{"formula": "In-Ga-Zn oxide (amorphous, 1:4:1 metal atomic ratio)", "case": "O atom (bonded to 2 In and 1 Ga; 3.11 Å from the defect) at an O vacancy (charge +2; the missing O was bonded to 2 Ga and 1 Zn; nearest metals Ga at 2.0 Å, Ga at 2.3 Å, Ga at 2.6 Å, Zn at 2.7 Å and In at 3.4 Å)", "xc": "DFT (r2SCAN)", "remark": "such values missed their lab check; a learned potential made the glass; includes a lasting rearrangement of the glass", "¹⁷O QCC (C_Q) [MHz]": 6.47, "asymmetry parameter of the nuclear quadrupole interaction": 0.18}
{"formula": "amorphous In-Ga oxide (In:Ga = 2:1)", "case": "O atom (bonded to 4 In; to 3 In without the defect; 2.40 Å from the defect) at interstitial H (charge -1; as H on metal; nearest metals In at 1.8 Å, In at 2.0 Å, In at 2.1 Å, Ga at 3.2 Å and In at 3.5 Å)", "xc": "LAK on r²SCAN geometries", "remark": "such values missed their lab check; a learned potential made the glass; usually not the lowest form at this charge", "¹⁷O QCC (C_Q) [MHz]": 1.85}
{"formula": "In-Ga-Zn oxide (amorphous, 3:2:1 metal atomic ratio)", "case": "O atom (bonded to 1 Ga and 3 Zn at 1.85 to 2.17 Å), defect-free, quenched sample 6", "xc": "HSE06 on r²SCAN geometries", "remark": "such values missed their lab check; a learned potential made the glass", "¹⁷O QCC (C_Q) [MHz]": 3.82}
{"formula": "amorphous oxide of In and Ga in the atomic ratio 1:1", "case": "O atom (bonded to 3 In at 2.03 to 2.12 Å), defect-free, quenched sample 5", "xc": "DFT (r2SCAN)", "remark": "such values missed their lab check; a learned potential made the glass", "¹⁷O QCC (C_Q) [MHz]": 5.59, "asymmetry parameter of the nuclear quadrupole interaction": 0.34}
{"formula": "amorphous oxide of In and Zn in the atomic ratio 2:1", "case": "O atom (bonded to 3 In and 1 Zn; 3.01 Å from the defect) at interstitial H (charge -1; as a hydroxyl; nearest metals In at 2.2 Å, In at 2.5 Å, Zn at 2.5 Å, In at 2.9 Å and Zn at 3.2 Å)", "xc": "DFT (r2SCAN)", "remark": "such values missed their lab check; a learned potential made the glass; it may ionize in a larger cell; metals trap two of the electrons, and in HSE06 such forms are almost never as stable as charge +1", "¹⁷O QCC (C_Q) [MHz]": 1.78, "asymmetry parameter of the nuclear quadrupole interaction": 0.29}
{"formula": "amorphous In-Zn oxide (In:Zn = 5:1)", "case": "O atom (bonded to 3 In and 1 Zn; 3.71 Å from the defect) at interstitial H (charge -1; as H on metal; nearest metals In at 1.9 Å, In at 2.0 Å, In at 2.8 Å, Zn at 3.0 Å and In at 3.2 Å)", "xc": "DFT (r2SCAN)", "remark": "such values missed their lab check; a learned potential made the glass; usually not the lowest form at this charge; includes a lasting rearrangement of the glass", "¹⁷O QCC (C_Q) [MHz]": 1.98, "asymmetry parameter of the nuclear quadrupole interaction": 0.72}
{"formula": "amorphous Ga-Zn oxide (Ga:Zn = 1:2)", "case": "O atom (bonded to 1 Ga and 2 Zn; 3.43 Å from the defect) at an O vacancy with one H 2.1 Å away (charge +1; as H on metal; the missing O was bonded to 3 Ga; the metals nearest to the vacant site are Ga at 1.9 Å, Ga at 2.2 Å, Ga at 2.4 Å, Zn at 2.6 Å and Zn at 2.7 Å)", "xc": "DFT (r2SCAN)", "remark": "such values missed their lab check; a learned potential made the glass", "¹⁷O QCC (C_Q) [MHz]": 5.66, "asymmetry parameter of the nuclear quadrupole interaction": 0.24}
{"formula": "In-Ga-Zn oxide (amorphous, 2:3:1 metal atomic ratio)", "case": "O atom (bonded to 1 In and 2 Ga; to 2 In and 2 Ga without the defect; 2.95 Å from the defect) at an O vacancy (charge +2; the missing O was bonded to 1 In and 2 Ga; nearest metals Ga at 1.9 Å, In at 2.0 Å, Ga at 2.2 Å, In at 2.9 Å and Ga at 3.6 Å)", "xc": "HSE06 on r²SCAN geometries", "remark": "such values missed their lab check; a learned potential made the glass; includes a lasting rearrangement of the glass", "¹⁷O QCC (C_Q) [MHz]": 4.44}
{"formula": "amorphous oxide of Ga and Zn in the atomic ratio 1:1", "case": "O atom (neighbours Ga at 1.91 Å (which has 5 O), Zn at 2.01 Å (5 O), Zn at 2.06 Å (4 O), Zn at 2.07 Å (4 O); 2.72 Å from the defect) at an O vacancy (charge 0; the missing O was bonded to 2 Ga and 1 Zn; nearest metals Ga at 1.5 Å, Ga at 1.6 Å, Zn at 2.3 Å, Zn at 3.3 Å and Ga at 3.6 Å)", "xc": "DFT (r2SCAN)", "remark": "such values missed their lab check; a learned potential made the glass", "¹⁷O QCC (C_Q) [MHz]": -2.32, "asymmetry parameter of the nuclear quadrupole interaction": 0.67}
{"formula": "amorphous oxide of In and Ga in the atomic ratio 1:2", "case": "O atom (bonded to 3 In and 1 Ga; 2.61 Å from the defect) at an O vacancy holding one H (charge -1; as H on metal; the missing O was bonded to 2 Ga; nearest metals Ga at 1.4 Å, Ga at 1.7 Å, Ga at 2.6 Å, In at 2.9 Å and In at 3.5 Å)", "xc": "DFT (r2SCAN)", "remark": "such values missed their lab check; a learned potential made the glass; metals trap two of the electrons, and in HSE06 such forms are almost never as stable as charge +1", "¹⁷O QCC (C_Q) [MHz]": 3.45, "asymmetry parameter of the nuclear quadrupole interaction": 0.56}
{"formula": "amorphous oxide of In and Ga in the atomic ratio 1:5", "case": "O atom (bonded to 3 Ga at 1.88 to 1.90 Å) (the lower in coupling of 2 such), defect-free, quenched sample 7", "xc": "HSE06 on r²SCAN geometries", "remark": "such values missed their lab check; a learned potential made the glass", "¹⁷O QCC (C_Q) [MHz]": 5.28}
{"formula": "amorphous In-Zn oxide (In:Zn = 1:2)", "case": "O atom (bonded to 1 In and 3 Zn; 2.85 Å from the defect) at an O vacancy holding one H (charge +1; as H on metal; the missing O was bonded to 1 In and 3 Zn; nearest metals Zn at 1.7 Å, Zn at 2.0 Å, Zn at 2.3 Å, In at 2.8 Å and In at 3.1 Å)", "xc": "HSE06 on r²SCAN geometries", "remark": "such values missed their lab check; a learned potential made the glass; includes a lasting rearrangement of the glass", "¹⁷O QCC (C_Q) [MHz]": -1.98}
{"formula": "amorphous oxide of Ga and Zn in the atomic ratio 5:1", "case": "O atom (neighbours Ga at 1.91 Å (which has 4 O), Ga at 1.92 Å (4 O), Ga at 1.95 Å (5 O); 1.63 Å from the defect) at an O vacancy (charge +2; the missing O was bonded to 2 Ga and 1 Zn; nearest metals Ga at 1.8 Å, Zn at 2.4 Å, Ga at 2.5 Å, Ga at 3.2 Å and Ga at 3.5 Å)", "xc": "LAK on r²SCAN geometries", "remark": "such values missed their lab check; a learned potential made the glass", "¹⁷O QCC (C_Q) [MHz]": 5.60, "asymmetry parameter of the nuclear quadrupole interaction": 0.10}
{"formula": "In-Ga-Zn oxide (amorphous, 1:2:1 metal atomic ratio)", "case": "O atom (bonded to 1 Ga and 2 Zn; 1.75 Å from the defect) at an O vacancy holding two H (charge +2; as one H on metal and a hydroxyl; the missing O was bonded to 2 Ga and 1 Zn; nearest metals Ga at 1.7 Å, Zn at 2.1 Å, Ga at 2.9 Å, Ga at 3.1 Å and Zn at 3.3 Å)", "xc": "HSE06 on r²SCAN geometries", "remark": "such values missed their lab check; a learned potential made the glass; includes a lasting rearrangement of the glass; the sign means little, as η is near 1", "¹⁷O QCC (C_Q) [MHz]": -3.72}
{"formula": "In-Ga-Zn oxide (amorphous, 5:1:6 metal atomic ratio)", "case": "O atom (bonded to 4 In; 2.49 Å from the defect) at interstitial H (charge +1; as a hydroxyl; nearest metals In at 2.6 Å, In at 2.6 Å, Zn at 2.7 Å, Zn at 2.7 Å and In at 3.0 Å)", "xc": "LAK on r²SCAN geometries", "remark": "such values missed their lab check; a learned potential made the glass", "¹⁷O QCC (C_Q) [MHz]": -1.39}
{"formula": "In-Ga-Zn oxide (amorphous, 2:1:3 metal atomic ratio)", "case": "O atom (bonded to 1 In, 1 Ga and 1 Zn; 3.80 Å from the defect) at an O vacancy with one H 2.6 Å away (charge -1; as H on metal; the missing O was bonded to 3 In and 1 Zn; the metals nearest to the vacant site are In at 1.8 Å, Zn at 2.3 Å, In at 2.3 Å, In at 2.6 Å and Zn at 2.8 Å)", "xc": "DFT (r2SCAN)", "remark": "such values missed their lab check; a learned potential made the glass; it may ionize in a larger cell; metals trap two of the electrons, and in HSE06 such forms are almost never as stable as charge +1", "¹⁷O QCC (C_Q) [MHz]": -5.60, "asymmetry parameter of the nuclear quadrupole interaction": 0.75}
{"formula": "Ga2O3 (amorphous)", "case": "O atom (bonded to 3 Ga; 2.59 Å from the defect) at an O vacancy with one H 2.6 Å away (charge -1; as H on metal; the missing O was bonded to 4 Ga; the metals nearest to the vacant site are Ga at 1.5 Å, Ga at 1.8 Å, Ga at 2.3 Å, Ga at 2.3 Å and Ga at 3.3 Å)", "xc": "DFT (r2SCAN)", "remark": "such values missed their lab check; a learned potential made the glass; metals trap two of the electrons", "¹⁷O QCC (C_Q) [MHz]": 4.51, "asymmetry parameter of the nuclear quadrupole interaction": 0.56}
{"formula": "In-Ga-Zn oxide (amorphous, 2:1:2 metal atomic ratio)", "case": "O atom (bonded to 1 In and 3 Zn; 3.55 Å from the defect) at an O vacancy with one H 2.2 Å away (charge -1; as H on metal; the missing O was bonded to 3 In and 1 Ga; the metals nearest to the vacant site are Ga at 1.6 Å, In at 2.2 Å, In at 2.5 Å, In at 2.5 Å and Ga at 3.4 Å)", "xc": "HSE06 on r²SCAN geometries", "remark": "such values missed their lab check; a learned potential made the glass; it may ionize in a larger cell; metals trap two of the electrons, and in HSE06 such forms are almost never as stable as charge +1; the sign means little, as η is near 1", "¹⁷O QCC (C_Q) [MHz]": -2.60}
{"formula": "In-Ga-Zn oxide (amorphous, 1:3:2 metal atomic ratio)", "case": "O atom (bonded to 1 In, 1 Ga and 1 Zn; 3.64 Å from the defect) at an O vacancy (charge +2; the missing O was bonded to 2 In and 1 Ga; nearest metals In at 2.2 Å, Ga at 2.8 Å, In at 3.0 Å, Zn at 3.2 Å and Ga at 3.3 Å)", "xc": "DFT (r2SCAN)", "remark": "such values missed their lab check; a learned potential made the glass", "¹⁷O QCC (C_Q) [MHz]": 4.42, "asymmetry parameter of the nuclear quadrupole interaction": 0.59}
{"formula": "amorphous oxide of Ga and Zn in the atomic ratio 1:5", "case": "O atom (bonded to 1 Ga and 3 Zn at 1.84 to 2.09 Å), defect-free, quenched sample 6", "xc": "HSE06 on r²SCAN geometries", "remark": "such values missed their lab check; a learned potential made the glass; the sign means little, as η is near 1", "¹⁷O QCC (C_Q) [MHz]": 3.20}
{"formula": "amorphous oxide of In and Zn in the atomic ratio 1:5", "case": "O atom (bonded to 1 In and 3 Zn; 3.49 Å from the defect) at interstitial H (charge -1; as a hydroxyl; nearest metals Zn at 2.4 Å, Zn at 2.4 Å, Zn at 2.7 Å, Zn at 2.7 Å and Zn at 3.0 Å)", "xc": "HSE06 on r²SCAN geometries", "remark": "such values missed their lab check; a learned potential made the glass; it may ionize in a larger cell; metals trap two of the electrons, and in HSE06 such forms are almost never as stable as charge +1; includes a lasting rearrangement of the glass", "¹⁷O QCC (C_Q) [MHz]": -2.79}
{"formula": "In-Ga-Zn oxide (amorphous, 1:3:6 metal atomic ratio)", "case": "O atom (bonded to 1 Ga and 2 Zn; 3.69 Å from the defect) at interstitial H (charge +1; as a hydroxyl; nearest metals Ga at 2.5 Å, Zn at 2.6 Å, In at 3.0 Å, Zn at 3.0 Å and Zn at 3.1 Å)", "xc": "DFT (r2SCAN)", "remark": "such values missed their lab check; a learned potential made the glass", "¹⁷O QCC (C_Q) [MHz]": 3.42, "asymmetry parameter of the nuclear quadrupole interaction": 0.24}
{"formula": "In-Ga-Zn oxide (amorphous, 3:1:2 metal atomic ratio)", "case": "O atom (bonded to 1 In and 2 Ga; 2.60 Å from the defect) at interstitial H (charge -1; as a hydroxyl; nearest metals Ga at 2.4 Å, Ga at 2.5 Å, In at 2.6 Å, In at 2.7 Å and Zn at 3.2 Å)", "xc": "HSE06 on r²SCAN geometries", "remark": "such values missed their lab check; a learned potential made the glass; it may ionize in a larger cell; metals trap two of the electrons, and in HSE06 such forms are almost never as stable as charge +1", "¹⁷O QCC (C_Q) [MHz]": 5.98}
{"formula": "amorphous oxide of Ga and Zn in the atomic ratio 2:1", "case": "O atom (bonded to 3 Ga; to 2 Ga and 1 Zn without the defect; 1.87 Å from the defect) at an O vacancy (charge +2; the missing O was bonded to 2 Ga and 1 Zn; nearest metals Ga at 2.0 Å, Ga at 2.3 Å, Zn at 2.5 Å, Ga at 3.1 Å and Ga at 3.4 Å)", "xc": "HSE06 on r²SCAN geometries", "remark": "such values missed their lab check; a learned potential made the glass; includes a lasting rearrangement of the glass", "¹⁷O QCC (C_Q) [MHz]": 6.08}
{"formula": "In-Ga-Zn oxide (amorphous, 3:1:1 metal atomic ratio)", "case": "O atom (bonded to 4 In at 2.09 to 2.28 Å), defect-free, quenched sample 5", "xc": "DFT (r2SCAN)", "remark": "such values missed their lab check; a learned potential made the glass", "¹⁷O QCC (C_Q) [MHz]": -1.32, "asymmetry parameter of the nuclear quadrupole interaction": 0.09}
{"formula": "amorphous oxide of In and Ga in the atomic ratio 3:1", "case": "O atom (bonded to 3 In; 3.18 Å from the defect) at an O vacancy holding one H (charge +1; as H on metal; the missing O was bonded to 3 In and 1 Ga; nearest metals In at 2.0 Å, In at 2.1 Å, Ga at 2.1 Å, In at 2.7 Å and Ga at 3.7 Å)", "xc": "LAK on r²SCAN geometries", "remark": "such values missed their lab check; a learned potential made the glass", "¹⁷O QCC (C_Q) [MHz]": 2.98}